When Ge on Ga's site next to a vacancy of Ga in beta-Ga2O3 (C2/m) is calculated with hybrid DFT (HSE06) (remark: the host may rearrange around Ge_Ga–v_Ga(+1); shallow levels aren't counted), the maximum stable charge is 1 e.

When Co3Sb4O6F6(10-11) (R3) (outermost layer F (out of OF), subsurface F, from the bulk band edges) is calculated with hybrid DFT (HSE06), the electron affinity χ is 3.48 eV.

We ran r2SCAN+rVV10 with HSE06 band edges on Co on Ge's site in stannite Ag2CdGeSe4 (I-42m) and found that its ZPL energy for hole capture by the -1 charge state is 0.51 eV, its reorganization energy for hole capture by the q = -1 defect is 0.07 eV, its luminescence band maximum for radiative capture of a hole by the defect with charge -1 is 0.43 eV and its full width at half maximum of the emission band at 300 K for hole capture at charge -1 is 0.14 eV.

We ran r2SCAN+rVV10 with HSE06 band edges on the H_i defect in Ba2P2S6 (P2_1/c) and found that its charge-state transition level (-1/+1) referenced to the VBM is 2.26 eV and its charge-state transition level (-1/+1) under the CBM is 2.04 eV.

We ran hybrid DFT (HSE06) on N on Si's site in Ga2SiS (I-42d) and found that its charge-state transition level (-1/+1) referenced to the VBM is 1.47 eV and its charge-state transition level (-1/+1) under the CBM is 0.65 eV.

When the (001) surface of iridarsenite (IrAs2) (P21/c) (ending in As over As and Ir) is calculated with DFT (r2SCAN), the isotropic surface stress f (tensile positive) is -0.7 N/m.

We ran DFT (r2SCAN) on the (010) surface plane of gudmundite (FeSbS) (outermost layer SbS, subsurface Fe, from the bulk band edges) and found that its ionization potential (IP) is 5.09 eV.

We ran hybrid DFT (HSE06) on Ce on Hf's site in HfTiO4 (P-1) and found that its ZPL energy for hole capture by the -1 charge state is 3.28 eV, its reorganization energy for hole capture by the q = -1 defect is 0.95 eV, its avg. phonon energy (h⁺ capture at q = -1) is 79 meV, its Huang–Rhys factor S (lower bound, hole capture, q = -1) is 12.0, its classical NMP hole-capture barrier (initial charge state -1) is 1.44 eV and its luminescence band maximum for radiative capture of a hole by the defect with charge -1 is 2.33 eV.

We ran hybrid DFT (HSE06) on skutterudite Rh2Ge3Se3(01-12) (outermost layer Se, subsurface 2 Ge, from the bulk band edges) and found that its ionization potential (IP) is 4.91 eV.

When the Gd_Cu defect in Cu2AlBS4 (I-4) (2c position, (x, y, z) = (0, 0.5, 0.25)) is calculated with hybrid DFT (HSE06) (remark: 4f levels left out), the charge-state transition level (-2/-1) referenced to the VBM is 2.81 eV and the charge-state transition level (-2/-1) under the CBM is 0.19 eV.

We ran DFT (r2SCAN) on V3Sn(100) (Pm-3n) (outermost layer half a plane of V, subsurface V2Sn) and found that its isotropic surface stress f (tensile positive) is 1.7 N/m.

We ran hybrid DFT (HSE06) on O vacancy in Ruddlesden-Popper SrLa2Al2O7 (I4/mmm) (site 2b at 0 0 0.5) (remark: further charges may be stable) and found that its charge-state transition level (+1/+2) referenced to the VBM is 3.64 eV, its charge-state transition level (+1/+2) under the CBM is 0.74 eV, its charge-state transition level (0/+1) referenced to the VBM is 4.12 eV and its charge-state transition level (0/+1) under the CBM is 0.26 eV.

When Rb6Si10O23 (Amm2) is calculated with DFT (r2SCAN), the energy above the ground-state hull is 0.0 meV per atom, the cohesion energy is 5.82 eV per atom and the ρ is 3.14 g/cc.

When a dilute Zr solute in L12 ScAl3 (Pm-3m) is calculated with DFT (r2SCAN) (remark: it replaces Sc; with a chemical potential of -1.92 eV for the replaced atom), the dissolution energy from the elemental solute is -2.11 eV.

We ran r2SCAN with HSE06 band edges on the N_As defect in AuGeAs (C2) (at the allowed chemical potentials that minimize its formation energy) and found that its E_f(q = 0, E_F = E_VBM) is 2.93 eV.

We ran r2SCAN+rVV10 with HSE06 band edges on the Al_Sn defect in stannite-type Cu2HgSnTe4 (at the allowed chemical potentials that minimize its formation energy) and found that its defect formation energy E^f for a mid-gap Fermi level is 0.14 eV.